Simulation summary

Within r2SCAN+rVV10, the etch step (*Ge)2(*SiCl)GeCl → (*Ge)2GeCl2 + *Si (Cl moving from its neighbour; once the site has reacted with 1 Cl2) on bare Si0.5Ge0.5(100), with buckled dimers (p(2×2)) (1.22 nm² cell) (remark: this method missed its lab check on barriers; one random arrangement of the alloy) is found to have a kinetic barrier of 2.03 eV.